Calculated properties

r2SCAN gives monoclinic Al9Fe2 (P2_1/c) a mean CLTE (100 K) of 9.2 ppm/K, a mean CLTE (200 K) of 14.1 ppm/K, a mean CLTE (300 K) of 15.6 ppm/K, a mean CLTE (400 K) of 16.2 ppm/K, a mean CLTE (500 K) of 16.5 ppm/K and a mean CLTE (700 K) of 16.7 ppm/K.

r2SCAN+rVV10 predicts that zinc blende ZnTe has a mean CLTE (1000 K) of 8.7 ppm/K and a mean CLTE (1300 K) of 8.7 ppm/K.

r2SCAN predicts that α-GaN has a mean CLTE (1000 K) of 6.0 ppm/K and a mean CLTE (1300 K) of 6.1 ppm/K.

r2SCAN+U predicts that tapiolite Ta2FeO6 has a mean CLTE (1000 K) of 6.5 ppm/K and a mean CLTE (1300 K) of 6.6 ppm/K.

In the lab, WB (I41/amd) shows a linear thermal expansion coefficient of 6.9 10⁻⁶/K (ceramic). r2SCAN gives α-WB a mean CLTE (100 K) of 2.6 ppm/K, a mean CLTE (200 K) of 4.3 ppm/K, a mean CLTE (300 K) of 5.4 ppm/K, a mean CLTE (400 K) of 6.0 ppm/K, a mean CLTE (500 K) of 6.3 ppm/K and a mean CLTE (700 K) of 6.7 ppm/K.